{"formula": "orthorhombic Rb₂OsI₂Br₄", "sg": "No. 69", "xc": "r²SCAN+rVV10", "Os-projected spin moment magnitude from a calculation with spin-orbit coupling [μB]": 1.12}
{"formula": "LiTl3U2S6", "sg": "C2/m", "xc": "r²SCAN+rVV10", "U-projected spin moment magnitude from a calculation with spin-orbit coupling [μB]": 1.76}